First-principles data

DFT (PBEsol) gives V3TiC2Ge2 (P3m1) a ρ(300 K) of 28.9 μΩ-cm. DFT (PBEsol) predicts that NbTa$_2$Mo$_6$ (P$\bar{3}$1m) has a ρ(300 K) of 4.6 μΩ-cm. r2SCAN meta-GGA predicts that ZrTaRu (I4mm) has a ρ(300 K) of 8.5 μΩ-cm. DFT (PBEsol) gives TiRu$_5$Al$_4$ (P4/mmm) a ρ(300 K) of 12.0 μΩ-cm. DFT (PBEsol) gives D019 WIr$_3$ (P6$_3$/mmc) a ρ(300 K) of 16.3 μΩ-cm. DFT (PBEsol) predicts that TiAgAl (Immm) has a ρ(300 K) of 42.3 μΩ-cm. r2SCAN meta-GGA gives La$_2$LiZnSi$_2$ (P$\bar{6}$m2) (with the lattice vectors of La$_2$CuZnSi$_2$) a ρ(300 K) of 142.6 μΩ-cm. DFT (PBEsol) gives La$_2$Pd$_2$SiAs (P$\bar{6}$m2) a ρ(300 K) of 72.4 μΩ-cm.